rhombohedral Ag$_3$Bi$_3$ZrS$_8$ in R-3m, Ag$_{\mathrm{Bi}}^{×}$ center, 30-atom cell, from the pure elements; SevenNet-0+D3(BJ) (machine-learned potential) (remark: doubtful); formation energy: 1.35 eV
orthorhombic NiCu$_3$ in Pmmn, (001)-oriented surface, 17.2 Å film; DFT-r2SCAN; workfunction: 4.78 eV
tetragonal TiRh$_2$Ni in P4/mmm, Pd$_{\mathrm{Ni}}$ center, 1 in 8; SevenNet-0 (machine-learned potential); substitution energy E$_{sub}$: -0.24 eV
tetragonal Ta$_4$Cr in I4/m, (100)-oriented surface, 7.2 Å film; DFT-HSE06; electronic DOS in a window of about ±0.2 eV centered on the Fermi energy: 0.780 states/eV per atom
cubic Cr$_2$Ru in Fd-3m, He$_{\mathrm{i}}^{×}$ center, 24-atom cell; DFT-r2SCAN; maximum host-atom displacement Δr$_{max}$: 0.203 angstrom
Mg2Pt6B in Fm-3m; DFT-r2SCAN; lattice parameter a: 8.082 angstrom; ρ: 15.47 g/cm3; average nearest-neighbor distance ⟨d$_{NN}$⟩: 2.254 angstrom; mean Pt NN distance: 2.082 angstrom
tetragonal Sc$_4$Ga$_2$O in I4/mmm, (100)-oriented surface, 6.3 Å film; SevenNet-l3i5 (machine-learned potential); γ$_{surf}$: 1.01 J/m^2
Zn2TiO4 in Fd-3m; DFT (LDA); calculated largest E$_g$ near the Fermi energy: 3.300 eV; calculated HOMO-LUMO energy gap ΔE$_{HL}$: 3.300 eV; vs measured: optical gap 3.44 eV (cubic inverse spinel, direct Tauc plot, phase assigned within multiphase powder, diffuse reflectance Tauc plot)
BrCl$_{2}$RbSr (101) in P4/mbm, no. 127, slab thickness = 4.7 Å; DFT-r2SCAN; ionization potential: 6.96 eV
Y3PdAg2 in P-3m1; DFT-PBEsol; lowest optical phonon frequency at Γ (imaginary shown as negative): 42.37 cm-1
monoclinic ZrTi$_3$Pt$_4$Si$_4$ in Pm; r2SCAN+SOC; electronic DOS in a window of about ±0.4 eV centered on the Fermi energy: 0.367 states/eV per atom
rhombohedral Sr$_2$Pt$_3$Sn in R-3m, K$_{\mathrm{Sr}}$ center, 1 in 8; r2SCAN+rVV10; electronic DOS in a window of about ±0.4 eV centered on the Fermi energy: 0.409 states/eV per atom
tetragonal Ba$_2$Ag$_3$GaAl$_4$ in P-4m2, Mg$_{\mathrm{Ag}}$ center (4-fold site), 8.33% Mg; DFT-PBEsol; electronic DOS in a window of about ±0.4 eV centered on the Fermi energy: 0.567 states/eV per atom
MgSn$_3$O$_4$, 2D slab; DFT-HSE06; lattice parameter a: 10.79 angstrom; lattice constant b: 10.80 angstrom; distance between the outermost atomic planes: 2.408 angstrom
orthorhombic CsPSSe$_2$ in Immm, (110)-oriented surface, 5.7 Å film; HISS; electron affinity χ: 2.79 eV
GdCo2Si2 in I4/mmm, neutral N interstitial, 40-atom cell; DFT-r2SCAN; electronic DOS in a window of about ±0.4 eV centered on the Fermi energy: 0.488 states/eV per atom; spin polarization near the Fermi level: 8.54 %; total magnetic moment per cell: 1.689 Bohr magnetons; largest on-site spin moment: 6.862 Bohr magnetons
tetragonal Nb$_5$S$_4$ in I4/m, Cl$_{\mathrm{S}}$ center, 1 in 12; DFT-HSE06; substitution energy E$_{sub}$: 1.65 eV
triclinic In$_7$GaSe$_6$S$_2$ in P1; r2SCAN+D3(BJ); lattice parameter a: 3.949 angstrom; lattice constant b: 6.847 angstrom; c-axis lattice parameter: 17.09 angstrom
orthorhombic SrCu$_3$O$_4$ in Cmmm, In$_{\mathrm{Cu}}$ center (site 1 of 2), 1 in 12; DFT-PBEsol; electronic DOS in a window of about ±0.4 eV centered on the Fermi energy: 0.331 states/eV per atom; spin polarization near the Fermi level: -0.43 %; largest on-site spin moment: 0.197 Bohr magnetons
trigonal NbSnS$_2$Se$_2$ in P-3m1, Bi$_{\mathrm{Sn}}$ center, 1 in 4; HSE06+D3(BJ); substitution energy E$_{sub}$: 1.75 eV
Cs2CaClI3 in Immm, (010) surface, 9.1 Å film; HSEsol; electron affinity χ: 1.58 eV
Zn5SeTe4 in Cm; mBJ; calculated largest E$_g$ near the Fermi energy: 2.332 eV; calculated HOMO-LUMO energy gap ΔE$_{HL}$: 2.332 eV
tetragonal CaRuAsF in P4/nmm; PBEsol+DMFT; largest local d moment surviving at long times in the paramagnet: 0.090 Bohr magnetons; maximum instantaneous local moment of a d shell: 1.444 Bohr magnetons; mass enhancement m*/m: 1.153
tetragonal GaAl$_4$N$_5$ in I-4, (100)-oriented surface, 3.5 Å film; DFT-HSE06; electron affinity χ: 4.53 eV